gaseous GaMe3(C2H4)⁻, doublet, anion of: (ethylene)trimethylgallium by ωB97X-D3(BJ) => shortest Ga-C distance (center to ligand) 2.030 Å, longest Ga-C distance (center to ligand) 2.946 Å, C-Ga-C angle 111 degrees, smallest C-Ga-C2H4 angle 100 degrees, largest C-Ga-C2H4 angle 123 degrees